Computed values

| formula | symmetry | case | functional | remark | highest optical phonon frequency at Γ [cm⁻¹] |
|---|---|---|---|---|---|
| Na3Sr3AsSb2 | P-62m | at 4.5 GPa | hybrid DFT (HSE06) | without LO-TO splitting | 232 |
| TiTa2B6 | P6/mmm | - | DFT (PBEsol) | without LO-TO splitting | 902 |